Al₄Sb₃As [P-43m], Si_Sb center, alloy with an ordered atomic arrangement by r²SCAN+rVV10 → Bader charge of the Si atom (defect charge 0) -2.14 e, Bader charge of the Si atom (defect charge -1) -2.33 e